First-principles data

We ran rev-vdW-DF2 on an ordered monolayer of the amine C10H6F17N (R-NH2 → RNH2*, R = 1H,1H,2H,2H-perfluorodecyl) on pristine (1̄11) facet of monoclinic-phase HfO₂ (grafting density 2.29 molecules/nm², 1 per simulation cell) (remark: this kind of calculation missed its lab check) and found that its monolayer height, measured from the uncoated surface's highest atom to the molecules' highest atom with H omitted is 9.1 Å. When the reaction SiH3(g) + H* → SiH4(g) (abstraction by a radical) at a surface Si atom at a step's edge on stepped Si(001)-2x1:H surface, SB steps, no rebonding at the edge (4.73 nm² simulation cell) is calculated with r2SCAN+rVV10 (remark: not checked against measurements; the surface has already gained unpaired spins), the reactant adsorption energy (negative if bound) is -0.43 eV. When the reaction O-H* + SiH2(NEt2)2 → O-SiH(NEt2)2* + H2 (first ligand exchange) on amorphous SiO2 with 4.1 OH per nm² (1.45 nm² cell) is calculated with transition-state theory on rev-vdW-DF2//r2SCAN+rVV10 (remark: r2SCAN+rVV10 missed its lab check on barriers; one patch of a glass that a learned potential made), the log10(kf/s⁻¹) at 100 °C starting from the adsorbed pre-reaction complex is -4.8, the log10(kf/s⁻¹) at 200 °C starting from the adsorbed pre-reaction complex is -1.2, the log10(kf/s⁻¹) at 300 °C starting from the adsorbed pre-reaction complex is 1.1 and the log10(kf/s⁻¹) at 400 °C starting from the adsorbed pre-reaction complex is 2.8. When an O atom (bonded to 2 In and 1 Ga; to 1 In, 1 Ga and 1 Zn without the defect; 3.41 Å from the defect) at an O vacancy holding one H (charge -1; as H on metal; the missing O was bonded to 1 In, 1 Ga and 1 Zn; nearest metals Zn at 1.6 Å, Ga at 2.0 Å, In at 2.5 Å, Ga at 3.2 Å and Zn at 3.7 Å) in a-InGaZnO₄ (low density, 4.75 g/cc) is calculated with r²SCAN (remark: such values missed their lab check; a learned potential made the glass; metals trap two of the electrons, and in HSE06 such forms are almost never as stable as charge +1), the ¹⁷O NMR quadrupolar coupling parameter C_Q is 5.10 MHz and the electric field gradient asymmetry parameter is 0.76. When CH2C(O)N adsorbed on Cu(111) is calculated with rev-vdW-DF2 (remark: this method missed its lab check), the formation energy (gas-phase reference states: CH₄, NH₃, H₂O, H₂) is 4.21 eV. We ran HISS on molecular O₂ trapped interstitially in an amorphous In/Ga/Zn oxide, In:Ga:Zn = 1:1:2 (site next to a void, relaxing at q = 0 to triplet O₂ with no O–metal bonds, Fermi level at the CBM, referenced to gas-phase O₂) (remark: a learned potential made the glass; not checked against measurements, and a related check on crystals missed; without dispersion; one site in one model) and found that its energy of formation for charge state 0 is 1.09 eV, its energy of formation for charge state -1 is 0.10 eV and its energy of formation for charge state -2 is -0.30 eV. We ran rev-vdW-DF2 on the dissociation step *SiHCH₃ → *CH₃ + *SiH on the (110) facet of W (remark: not checked against measurements) and found that its reaction energy relative to isolated adsorbed species, without coadsorbate interactions is -0.08 eV. We ran LAK on r2SCAN geometries on an O atom (bonded to 3 In and 1 Ga at 1.91 to 2.35 Å) in amorphous oxide with a metal composition of In:Ga:Zn = 3:2:1 (pristine, quenched model 2) (remark: such values missed their lab check; a learned potential made the glass) and found that its ¹⁷O NMR quadrupolar coupling parameter C_Q is 1.42 MHz. We ran r2SCAN-D4//ωB97X-D3(BJ) on the gas-phase dissociative ionization e⁻ + C2F5CH=CH2 → CF3CF2CHCH + H⁺ + 2 e⁻ (parent molecule: 3,3,4,4,4-pentafluoro-1-butene) and found that its thermodynamic threshold (T = 0 K) is 18.17 eV. We ran optB88-vdW//rev-vdW-DF2 on AlH₃F* -> AlH₂F* + H* on γ-TiAl(110) with Al termination (remark: the same calculation in rev-vdW-DF2 missed its lab check; a bond is so stretched that an adsorbate may be little more than its pieces) and found that its activation barrier relative to the adsorbed reactant is 0.30 eV. When gaseous BFI2 (name: fluorodiiodoborane) is calculated with ωB97M-V//ωB97X-D3(BJ), the B 2p character of the excess-electron orbital in the relaxed anion is 33 %, the I 5p character of the excess-electron orbital in the relaxed anion is 28 %, the B 2s character of the excess-electron orbital in the relaxed anion is 23 %, the F 2p character of the excess-electron orbital in the relaxed anion is 5 %, the share of the attached electron's orbital in the relaxed anion not accounted for by the isolated atoms' occupied shells is 10 % and the RMS orbital radius of the additional electron in the relaxed negative ion is 2.1 Å. When the elementary step Ru(PF₃)* → Ru* + PF₃* over the (0001) facet of ruthenium with oxygen preadsorbed at 9.8 atoms nm⁻² (periodic surface cell of 1.02 square nanometres) is calculated with RPBE//rev-vdW-DF2 (remark: this method puts whole depositions too far uphill; the layer rearranges into a higher form than its reference, and a lower one may exist), the reaction energy relative to isolated adsorbed species, without coadsorbate interactions is 0.43 eV. When the aqueous species NbOF₃(OH)₂²⁻ (octahedral structure, 2S + 1 = 1) is calculated with B3LYP-D4/C-PCM with 12 explicit outer waters, the average Nb–F bond length is 2.068 Å, the ⟨r(Nb–O_oxo)⟩ is 1.767 Å, the average Nb–OH bond length is 1.977 Å, the no. of H-bonds donated to outer H₂O is 2 and the number of solute–outer water hydrogen bonds with the solute as acceptor is 9. When the aqueous cleavage of the Si-Cl bond of SiH(SiH3)2-Cl (a cluster model of silicon after a halogen's etch) by water (helped by HF) (3 further explicit waters, etchant at 1 mol/L, associative path) is calculated with PBE0-D3(BJ)/SMD//B3LYP-D4 (remark: this method missed its lab check; the change with temperature is unreliable; rough, as its top isn't a saddle), the log10 of the Eyring rate constant per bond (s⁻¹) at 80 °C and 1 M etchant is 5.7. We ran transition-state theory on optB88-vdW//r2SCAN+rVV10 on MoCl5 adsorbed on a full inhibitor layer of bis(dimethylamino)dimethylsilane (bound by SiMe2(NMe2)2 + H* → SiC4H12N* + C2H7N; 2.0 per nm²) on a-TiO₂ slab with 4.1 surface OH per nm² (lateral cell area 1.46 nm², under 10 Pa of gas) (remark: not checked against measurements; one patch of a glass that a learned potential made; the adsorbed precursor is ionized, so this holds only at about one per cell; with estimated vibrations) and found that its log10 of the equilibrium site occupancy (fraction of sites) by the intact molecule at 400 °C, neglecting reactions is -5.9. We ran r2SCAN+SOC + a Boltzmann size-effect model on B2 AlIr (orientation-averaged, single crystal, diffuse surface scattering (p = 0)) (remark: not checked against measurements; its bulk resistivity comes from a calculation that missed its lab check) and found that its resistivity of a 5 nm wide square wire at 295 K is 57.4 uOhm cm, its resistivity of a 10 nm wide square wire at 295 K is 32.8 uOhm cm, its resistivity of a 20 nm wide square wire at 295 K is 19.8 uOhm cm and its resistivity of a 50 nm wide square wire at 295 K is 11.2 uOhm cm.